Calculated properties

compound & symmetry & functional & ΔH_mix relative to LaTa2Si2C (P4/mmm) and LaTa2Ge2C (P4/mmm) [meV per atom] \\
\hline
LaTa2SiGeC & P4mm & PET-MAD-S 1.6 (machine-learned potential) & -3.965 \\